Simulation summary

* KSb3Te2 (P-3m1): r²SCAN theoretical density 5.41 g/cm3, E_hull (compound itself excluded from the hull) 84 meV atom⁻¹, cohesive energy 2.50 eV atom⁻¹
* LiBa2Cd (Fm-3m): LDA theoretical density 4.68 g/cm3, density of states at the Fermi level 1.03 per eV per atom
* PdCuZn2 (Fm-3m): r²SCAN theoretical density 9.39 g/cm3, E_hull (compound itself excluded from the hull) 25 meV atom⁻¹, cohesive energy 3.06 eV atom⁻¹, density of states at the Fermi level 0.30 per eV per atom
* Mg2Zr (P-3m1): r²SCAN theoretical density 3.45 g/cm3, E_hull (compound itself excluded from the hull) 67 meV atom⁻¹, cohesive energy 2.99 eV atom⁻¹, density of states at the Fermi level 0.51 per eV per atom